Simulation summary

formula	system	functional	remark	result
bare RuAl(110)	surface Ru atom (bonded to 6 Al and 4 Ru, and to Cl of the adsorbate; level with the adsorbate-free surface's top heavy atom; one of 3 alike) beside reacted SiCl4 (split into Cl2Si (on Ru) and 2 × Cl (on Al and Ru)), coverage 1.00 per nm²	RPBE ΔSCF on r2SCAN+rVV10 geometries	its lab check passed, but had no case like this; its calibration, in a metal, may not carry over; other products may be lower	ruthenium 3d5/2 electron binding energy below the Fermi level after calibration against a single experimental peak 278.67 eV
Ru(0001) (clean surface)	surface Ru atom (bonded to 9 Ru, and to O and C of the adsorbate; level with the adsorbate-free surface's top heavy atom) beside reacted RuCpEt(CO)2 (split into C8H10ORu (on Ru) and CO (on Ru)), surface coverage 0.99 nm⁻²	r2SCAN ΔSCF on r2SCAN+rVV10 geometries	its lab check passed, but had no case like this; other products may be lower	ruthenium 3d5/2 electron binding energy below the Fermi level after calibration against a single experimental peak 279.76 eV; Ru 3d5/2 chemical shift referenced to the substrate's own Ru 3d5/2 line -0.23 eV; initial-state Ru 3d5/2 chemical shift referenced to the substrate signal -0.18 eV; Ru 3d5/2 final-state shift vs. the substrate line -0.05 eV